With r²SCAN+rVV10, we obtain for a free-standing rutile (P42/mnm) SnO2(101) slab with 10 cation layers (adsorbate-free) (remark: not checked against measurements) a surface excess stress parallel to the cell edge of length 4.75 Å (positive values indicate tension) of 2.97 N/m, a transverse surface stress (90° to the 4.75 Å cell axis, tensile > 0) of 3.27 N/m and an absolute shear surface stress along the 4.75 Å lattice vector of 0.00 N/m.
With r²SCAN+rVV10, we obtain for an isolated slab of 8 cation layers cleaved from bulk α-Al2O3 (corundum, R-3c) along the (01-12) plane (O exchanged for NH on both surfaces at 1 per 24 Å² each, indexed to lattice parameters 4.8, 4.8 and 13.0 Å) (remark: not checked against measurements) a surface excess stress parallel to the cell edge of length 4.75 Å (positive values indicate tension) of -1.51 N/m, a transverse surface stress (90° to the 4.75 Å cell axis, tensile > 0) of -0.33 N/m and an absolute shear surface stress along the 4.75 Å lattice vector of 0.31 N/m.